Calculated properties

[r2SCAN-L] monoclinic Be₂PH (space group P2₁/c): average absolute chemical shielding of phosphorus-31 = 687 ppm, spread of ³¹P magnetic shielding constants among crystallographic sites = 0 ppm